First-principles data

## Cl-covered monoclinic HfO2(-111) with 2.3 terminal (on-top) and 6.9 bridging Cl per nm², recoil ejection of HfCl from the surface, single trajectory, 22.82 eV kick to the whole HfCl group along the outward normal (5 Hf-O and 1 Hf-Cl surface bonds, Hf 2.30 Å below the topmost atom), 1.31 nm² surface cell at 0 K
r2SCAN molecular dynamics results
ΔE_pot(t = 13.02 fs): 1.38 eV
ΔE_pot(t = 23.43 fs): 2.78 eV
ΔE_pot(t = 36.77 fs): 4.75 eV
ΔE_pot(t = 51.66 fs): 7.12 eV
ΔE_pot(t = 67.17 fs): 10.03 eV
ΔE_pot(t = 85.72 fs): 12.54 eV